DFT results

compound & symmetry & case & method & result \\
\hline
Sc$_2$NbVAl$_4$Sb$_4$ & #21 & - & GGA-PBEsol & d$_{max}$ from Al to its first coordination shell 3.584 angstrom \\
In2AlAsSb2 & Pm & +1% biaxial strain in the (010) plane & GGA-PBE & d$_{max}$ from Al to its first coordination shell 2.747 angstrom; strain component in the direction normal to (010) -0.604 % \\